Task: estimate the GGA-PBEsol result for a neutral Lu-on-Re antisite defect (Lu_Re) in LuReNiAl in No. 216 (32-atom supercell).
Answer: mean outward shift of the defect site's first shell of neighbours 0.173 Å and largest shift of a host atom 0.203 Å

Task: estimate the r2SCAN meta-GGA result for a neutral Al-on-Pt antisite defect (Al_Pt) in PtNi3Al4 in No. 123 (32-atom supercell).
Answer: mean outward shift of the defect site's first shell of neighbours 0.020 Å and largest shift of a host atom 0.058 Å

Task: estimate the GGA-PBE result for a neutral vacancy on the Ge sublattice (V_Ge) in Li2GeTeO6 in No. 146 (40-atom supercell).
Answer: mean outward shift of the defect site's first shell of neighbours 0.139 Å and largest shift of a host atom 0.417 Å

Q: What does GGA-PBEsol give for a neutral vacancy on the Pb sublattice (V_Pb) in PbSnS2 in No. 2 (32-atom supercell)?
A: The mean outward shift of the defect site's first shell of neighbours is 0.104 Å and the largest shift of a host atom is 0.172 Å.

Task: estimate the GGA-PBEsol result for a neutral vacancy on the Cu sublattice (V_Cu) in AlCu in No. 166 (32-atom supercell).
Answer: mean outward shift of the defect site's first shell of neighbours 0.005 Å and largest shift of a host atom 0.051 Å

Task: estimate the GGA-PBE result for a neutral vacancy on the Na sublattice (V_Na) (6-fold site) in Na2FeO4 in No. 63 (28-atom supercell).
Answer: mean outward shift of the defect site's first shell of neighbours 0.091 Å and largest shift of a host atom 0.558 Å

Q: What does GGA-PBE give for a neutral vacancy on the Al sublattice (V_Al) (site 1 of 3) in GaAl3O6 in No. 146 (40-atom supercell)?
A: The mean outward shift of the defect site's first shell of neighbours is 0.166 Å and the largest shift of a host atom is 0.198 Å.

Task: estimate the r2SCAN meta-GGA result for a neutral vacancy on the In sublattice (V_In) (site 1 of 3) in In3GaSb4 in No. 160 (32-atom supercell).
Answer: mean outward shift of the defect site's first shell of neighbours -0.328 Å and largest shift of a host atom 0.385 Å